| crystal | space group | experiment | method | remark | ΔHf [eV per atom] |
|---|---|---|---|---|---|
| ordered Ta₀.₅Nb₀.₅W | #44 | - | optB86b-vdW | - | -0.1 |
| MnAg3S4 | I-42m | - | TM | - | -0.1 |
| Lu₂RuNi₃ | #166 | - | PET-OMat-S (machine-learned potential) | - | -0.5 |
| LiAlSiO₄ | #82 | LiAlSiO4 (β-eucryptite): formation enthalpy = -2115 kJ/mol, or -3.1318 eV/atom (298 K) | RPA@r²SCAN | - | -3.1 |
| Sc3NiAl3Si2 | P-62m | - | HSE06 | doubtful: it includes the strain energy of another functional's geometry | -0.8 |
| SrCa₃Au₄As₄ | #12 | - | PBEsol+D3(BJ) | doubtful: it includes the strain energy of another functional's geometry | -0.9 |
| Cr₂InB₂ | #65 | - | PET-OMat-S (machine-learned potential) | - | -0.2 |
| ErIrSi3 | I4mm | - | r2SCAN | - | -0.8 |
| Sc₂InN₃ | #63 | - | PET-OMat-S (machine-learned potential) | - | -1.2 |
| K₅AuI₂Br₂ | #8 | - | PBEsol | - | -1.4 |
| Hf4N | Pm-3m | - | TM | - | -0.8 |
| Hf₄InGaO₂ | #187 | - | LDA | - | -1.5 |